Simulation summary

- Co2MnAl(110) (Fm-3m)/zinc chromite (110) (Fd-3m) interface: r2SCAN+rVV10 shortest nearest-neighbor distance across the interface 1.95 Å, interfacial dipole energy -0.206 eV